## Mg2TiAl in P4/mmm
PBEsol results
C13: 41.51 GPa
C33: 132.4 GPa
C44: 66.76 GPa
direction-averaged Drude plasma frequency: 3.836 eV
basal-plane Drude plasma energy ħω_p: 4.114 eV
intraband plasma frequency ωp (E ∥ c): 3.208 eV

## Cs2SN2 in R-3m
AM05 results
C13: 9.32 GPa
C33: 33.52 GPa
C44: 9.87 GPa
VRH Poisson's ratio: 0.261
speed of sound (longitudinal, polycrystalline): 2.806 km s⁻¹
vt (polycrystal): 1.596 km s⁻¹

## HfTiCu in I4mm
PBEsol results
C13: 108.8 GPa
C33: 178.7 GPa
C44: 79.28 GPa
direction-averaged Drude plasma frequency: 3.428 eV
basal-plane Drude plasma energy ħω_p: 3.614 eV
intraband plasma frequency ωp (E ∥ c): 3.023 eV

## In2PbBr6 in R3
PBEsol results
C13: 7.25 GPa
C33: 17.29 GPa
C44: 6.61 GPa
VRH Poisson's ratio: 0.329
speed of sound (longitudinal, polycrystalline): 1.746 km s⁻¹
vt (polycrystal): 0.882 km s⁻¹

## WPtCu in I4mm
PBEsol results
C13: 198.2 GPa
C33: 322.3 GPa
C44: 158.3 GPa
direction-averaged Drude plasma frequency: 5.280 eV
basal-plane Drude plasma energy ħω_p: 5.779 eV
orientation-averaged ρλ product: 11.00 10⁻¹⁶ Ω m²

## LaScGa2 in P4/mmm
HSE06 results
C13: 48.40 GPa
C33: 117.7 GPa
C44: 57.56 GPa
VRH Poisson's ratio: 0.257

## Ta3In in P4/mmm
PBEsol results
C13: 126.6 GPa
C33: 216.5 GPa
C44: 103.5 GPa
direction-averaged Drude plasma frequency: 3.784 eV
basal-plane Drude plasma energy ħω_p: 4.094 eV
intraband plasma frequency ωp (E ∥ c): 3.071 eV

## FeCo2Sn4 in I4/mmm
PBEsol results
C13: 81.55 GPa
C33: 177.6 GPa
C44: 23.27 GPa
maximum spin magnetic moment on a single atom: 1.556 μB
VRH Poisson's ratio: 0.371
speed of sound (longitudinal, polycrystalline): 4.144 km s⁻¹

## SnZnSe2 in R3m
vdW-DF2 results
C13: 8.37 GPa
C33: 19.95 GPa
C44: 4.02 GPa
VRH Poisson's ratio: 0.296

## FrRhF6 in R-3
PBEsol results
C13: 3.50 GPa
C33: 27.00 GPa
C44: 2.29 GPa
maximum spin magnetic moment on a single atom: 1.031 μB
VRH Poisson's ratio: 0.281
speed of sound (longitudinal, polycrystalline): 1.750 km s⁻¹

## SrCa2Bi2 in P-3m1
PBEsol results
C13: 22.98 GPa
C33: 30.87 GPa
C44: 23.29 GPa
VRH Poisson's ratio: 0.278
speed of sound (longitudinal, polycrystalline): 3.082 km s⁻¹
vt (polycrystal): 1.708 km s⁻¹

## NbPtCu in P-6m2
PBEsol results
C13: 107.9 GPa
C33: 453.1 GPa
C44: 56.55 GPa
direction-averaged Drude plasma frequency: 6.199 eV
basal-plane Drude plasma energy ħω_p: 5.651 eV
intraband plasma frequency ωp (E ∥ c): 7.170 eV

## IrPd in P-6m2
PBEsol results
C13: 207.6 GPa
C33: 427.0 GPa
C44: 57.19 GPa
VRH Poisson's ratio: 0.364
speed of sound (longitudinal, polycrystalline): 4.859 km s⁻¹
vt (polycrystal): 2.246 km s⁻¹

## LaPtZn2 in R3m
PBEsol results
C13: 52.26 GPa
C33: 114.0 GPa
C44: 21.73 GPa
direction-averaged Drude plasma frequency: 4.659 eV
basal-plane Drude plasma energy ħω_p: 5.259 eV
intraband plasma frequency ωp (E ∥ c): 3.130 eV

## PtCoO2 in R-3m
PBEsol results
C13: 178.6 GPa
C33: 671.8 GPa
C44: 84.16 GPa
VRH Poisson's ratio: 0.322
speed of sound (longitudinal, polycrystalline): 5.942 km s⁻¹
vt (polycrystal): 3.046 km s⁻¹

## Ba2CdCu in R3m
PBEsol results
C13: 7.97 GPa
C33: 16.27 GPa
C44: 5.00 GPa
VRH Poisson's ratio: 0.348
speed of sound (longitudinal, polycrystalline): 2.135 km s⁻¹
vt (polycrystal): 1.031 km s⁻¹

## Hf3VCN3 in I4mm
PBEsol results
remark: not the ground state
C13: 119.9 GPa
C33: 521.9 GPa
C44: 154.0 GPa
maximum spin magnetic moment on a single atom: 0.894 μB
VRH Poisson's ratio: 0.223
speed of sound (longitudinal, polycrystalline): 6.424 km s⁻¹

## Ga4P2AsSb in I-4
r²SCAN results
C13: 50.33 GPa
C33: 117.3 GPa
C44: 61.37 GPa
VRH Poisson's ratio: 0.227
empirically estimated Vickers hardness: 7.309 GPa
speed of sound (longitudinal, polycrystalline): 5.291 km s⁻¹

## Na2BaSrAs2 in P-4m2
HISS results
C13: 15.69 GPa
C33: 59.03 GPa
C44: 10.65 GPa
VRH Poisson's ratio: 0.291
speed of sound (longitudinal, polycrystalline): 3.751 km s⁻¹
vt (polycrystal): 2.037 km s⁻¹

## InGa3Al4As8 in R3m
r²SCAN results
C13: 34.85 GPa
C33: 147.7 GPa
C44: 37.65 GPa
VRH Poisson's ratio: 0.250
empirically estimated Vickers hardness: 6.488 GPa
speed of sound (longitudinal, polycrystalline): 5.322 km s⁻¹

## Sc2N in R-3m
PBEsol results
C13: 34.71 GPa
C33: 194.9 GPa
C44: 32.55 GPa
direction-averaged Drude plasma frequency: 3.614 eV
basal-plane Drude plasma energy ħω_p: 4.196 eV
intraband plasma frequency ωp (E ∥ c): 1.993 eV

## NbPt2Al in P4/mmm
PBEsol results
C13: 209.2 GPa
C33: 290.0 GPa
C44: 134.4 GPa
direction-averaged Drude plasma frequency: 5.721 eV
basal-plane Drude plasma energy ħω_p: 6.023 eV
intraband plasma frequency ωp (E ∥ c): 5.062 eV

## Mg6S5Se in P-3m1
PBEsol results
C13: 40.87 GPa
C33: 144.8 GPa
C44: 53.19 GPa
VRH Poisson's ratio: 0.217
speed of sound (longitudinal, polycrystalline): 6.990 km s⁻¹
vt (polycrystal): 4.201 km s⁻¹

## Sr3SSe2 in P-3m1
PBEsol results
C13: 32.57 GPa
C33: 78.33 GPa
C44: 39.53 GPa
VRH Poisson's ratio: 0.235
speed of sound (longitudinal, polycrystalline): 4.511 km s⁻¹
vt (polycrystal): 2.656 km s⁻¹